Crystal, Space group, Case, Functional, Remark, Result, observed
La2Ni4CuSi3, P-4m2, "(110) biaxial strain, ε = -0.5%", r2SCAN, -, lattice strain perpendicular to the (110) planes 0.758 %, -
Ba3ZrTi2O9, Amm2, "(001) biaxial strain, ε = +0.5%", PBEsol, -, cell parameter a 4.083 Å; length of lattice vector b 5.736 Å; cell parameter along the c axis 17.06 Å; ρ_calc 6.175 g cm⁻³; average nearest-neighbor distance 2.146 Å; shortest bond length from Ti to its first coordination sphere 1.935 Å, -
wurtzite BP, -, "[1-100], [11-20] shear strain component = +4.5%", PET-OMat-S (machine-learned potential), -, total energy per atom referenced to zero strain 11.76 meV atom⁻¹; shear component of the stress tensor 7.109 GPa, -
ZnIrF6, P-31c, -, SevenNet-0 (machine-learned potential), -, K_0 30 GPa, -
B2NSb, -, two-dimensional structure, LDA, -, conduction band minimum below the vacuum level 4.65 eV, -
La2ScAlO6, R-3, -, HSE06, -, computed E_g 6.19 eV, -
Cd2ZnHgTe4, Pmm2, -, r2SCAN, -, hole effective mass (harmonic mean over directions) 0.166 m_0, -
C12H16Cl4N2O6Pt, P-1, at 2 GPa, HISS, doubtful, hole effective mass (harmonic mean over directions) 3.155 m_0, -
BaTeH6, C2, -, r2SCAN, -, lowest optical-branch frequency at the BZ center (negative for an imaginary mode) 65.34 cm^-1, -
URuB4, Cmmm, +3% uniaxial deformation along [001], rev-vdW-DF2, -, DOS within ~0.4 eV of E_F 1.008 states/eV per atom, -
Li2InGaSe2Te2, P1, -, HSE06, -, energy relative to the C2 ordering 42.45 meV atom⁻¹, -
Cu2ZnGeSe4, Aem2, -, HSE06, -, computed E_g 0.83 eV, Cu2ZnGeSe4 (tetragonal): band gap = 1.63 eV
Co2TaSi2, I4/mmm, "(100) biaxial strain, ε = -2.4%", r2SCAN, -, volume per atom 12.1 Å3/atom, -
ScBi2FeO6, R-3, on the lattice of TiBi2FeO6, r2SCAN, -, average nearest-neighbor distance 2.085 Å; mean bond length between the Sc site and its 6 nearest neighbours 2.105 Å, -
Mg4NiO5, C2/m, up-up-down magnetic order, HSE06, -, magnetization M 0.07 Bohr magnetons per atom, -
CeAuOS, Cmme, -, LDA+U+SOC, -, magnetization M 0.19 Bohr magnetons per atom, -
CuCd2AlTe4, I-42m, -, r2SCAN, without LO-TO splitting, maximum zone-center phonon frequency (no LO-TO splitting) 297 cm^-1, -
VZrCN, P4mm, -, r2SCAN, -, volume per atom 10.9 Å3/atom, -
Sr2CdAuZn4, Pm, -, r2SCAN, -, mean bond length between the Sr site and its 17 nearest neighbours 3.452 Å, -
corundum-type In2O3, -, -1.5% uniaxial deformation along [1-100], PBEsol, -, total energy per atom referenced to zero strain 1.739 meV atom⁻¹; stress along the uniaxial loading direction (positive for tension) -2.777 GPa, -
Sb2RuFeO6, P4/mmm, -, MACE-MPA-0 (machine-learned potential), without LO-TO splitting, maximum zone-center phonon frequency (no LO-TO splitting) 647 cm^-1, -
Sc3CuO, Cmcm, at 4.5 GPa, r2SCAN, -, longest center-to-vertex distance in the Cu coordination polyhedron 2.956 Å; volume change -3.862 %, -
C6H6Cl2N2O, P-1, -, N12, doubtful: it includes the strain energy of another functional's geometry, E_f -0.23 eV per atom, -
Sc4PtCo2Ga, R-3m, -, r2SCAN, -, K_0 108 GPa, -